Simulation summary

| Formula | Case | Theory | Remark | Result |
|---|---|---|---|---|
| an extra F atom in amorphous W2C | in one cell, at the highest saddle of the easiest endless path, with nearby atoms W 2.13, W 2.18, W 2.24, C 2.26, C 2.40, W 2.48, W 2.65, W 2.72 Å away, without zero-point energy | PBEsol on rescaled r2SCAN geometries | not checked against measurements; for H in metallic glasses such barriers are mostly above the measured ones; a learned potential made the glass | activation energy of permeability (per atom, from F$_2$ gas) 0.78 eV |
| one hydrogen atom introduced into the amorphous Ta$_{75}$Si$_{25}$ structure | single-cell value without ZPE, topmost saddle of the optimal percolation path, neighbors Ta (1.85 Å), Ta (1.89 Å), Ta (1.91 Å) | PBEsol on rescaled r2SCAN geometries | the same calculation in r2SCAN missed its lab check on diffusion barriers; for H in metallic glasses such barriers are mostly above the measured ones; a learned potential made the glass | activation energy of permeability (per atom, from H$_2$ gas) -0.05 eV; diffusion barrier 0.50 eV |
| one oxygen atom introduced into the amorphous TaB$_2$ structure | single configuration, highest saddle point along the easiest infinite (percolating) pathway, B/Ta/Ta neighbours at 1.40/1.99/2.03 Å, no zero-point correction | RPBE on rescaled r2SCAN geometries | not checked against measurements; an unconverged hop may be higher; for H in metallic glasses such barriers are mostly above the measured ones; a learned potential made the glass | activation energy of permeability (per atom, from triplet-state O$_2$ gas) 0.48 eV; diffusion barrier 2.37 eV |
| one hydrogen atom introduced into the amorphous Ta$_4$N structure | single-cell value without ZPE, topmost saddle of the optimal percolation path, neighbors Ta (1.89 Å), Ta (1.90 Å), Ta (1.92 Å) | r2SCAN | not checked against measurements; for H in metallic glasses such barriers are mostly above the measured ones; a learned potential made the glass | activation energy of permeability (per atom, from H$_2$ gas) 0.12 eV; diffusion barrier 0.60 eV |